Calculated properties

Q: What does r2SCAN meta-GGA give for Ni5In3Ge2 (Cmcm, No. 63)?
A: The density of states at the Fermi energy is 0.40 per eV per atom.

Task: estimate the r2SCAN meta-GGA result for PdPt14Zn (Amm2).
Answer: electron occupation of the 4d subshell per palladium atom 9.3, occupied Pd 4d band centre relative to EF -2.90 eV, electron occupation of the 5d subshell per platinum atom 9.0, occupied Pt 5d band centre relative to EF -3.37 eV, electron occupation of the 3d subshell per zinc atom 10 and occupied Zn 3d band centre relative to EF -7.19 eV

Task: estimate the r2SCAN meta-GGA result for the 193Ir Mössbauer parameters of Mn3CoIr12 (P4/mmm, No. 123).
Answer: average Mössbauer isomer shift (IS) referenced to iridium metal 0.45 mm/s

Task: estimate the r2SCAN meta-GGA result for Sc6P2Te3Se (C2/m, No. 12).
Answer: Fermi-level DOS projected onto Sc 3d orbitals (per eV per Sc atom) 0.69, Fermi-level DOS projected onto P 3p orbitals (per eV per P atom) 0.044, Fermi-level DOS projected onto Te 5s orbitals (per eV per Te atom) 0.005, Fermi-level DOS projected onto Te 5p orbitals (per eV per Te atom) 0.067 and Fermi-level DOS projected onto Se 4p orbitals (per eV per Se atom) 0.029

Task: estimate the r²SCAN+rVV10 result for C16H10CuF6N2O2 (P-1, No. 2).
Answer: magnetic moment per atom 0.03 μB/atom

Q: What does r2SCAN meta-GGA give for SrMgZn2In2 (P-3m1, No. 164)?
A: The imaginary dielectric function ε2 (interband only) at 3 eV is 11 and the imaginary dielectric function ε2 (interband only) at 5 eV is 4.4.

Task: estimate the r2SCAN meta-GGA result for CdPd2PtO6 (Cmmm, No. 65).
Answer: volume-normalised absorption cross-section of a small spherical particle in water over 400–700 nm 17 μm²/μm³ and volume-normalised absorption cross-section of a small spherical particle in water over 700–1350 nm 3.6 μm²/μm³

Q: What does r²SCAN+rVV10 give for RaDyAgS3 (C2/m, No. 12) (remark: 4f levels left out)?
A: The hull distance is 18 meV atom⁻¹, the density ρ is 6.51 g/cm³ and the formation energy per atom including spin-orbit coupling is -1.844 eV/atom.

Q: What does HSE06 hybrid DFT give for Rb2U3TaO12 (C2/m, No. 12)?
A: The theoretical minimum direct band gap is 2.86 eV.

Q: What does r2SCAN meta-GGA give for KGaMo2O8 (C2/c, No. 15)?
A: The formation enthalpy is -2.17 eV/atom.

Task: estimate the r2SCAN meta-GGA result for Ti4CoBi2 (I4/mcm, No. 140).
Answer: magnitude of e²qQ/h at the Co site 18.3 MHz, highest nuclear quadrupole resonance frequency of cobalt 3.91 MHz, electric field gradient Vzz at Bi 13.0 ×10²¹ V/m², η of the EFG at Bi 0.88, magnitude of e²qQ/h at the Bi site 133 MHz and highest nuclear quadrupole resonance frequency of bismuth 20.7 MHz

Q: What does r2SCAN meta-GGA give for Ba2CaCu3O6 (P4/mmm, No. 123)?
A: The fractional change in magnetic moment per fractional change in volume is 3.95 and the bulk modulus B is 84.9 GPa.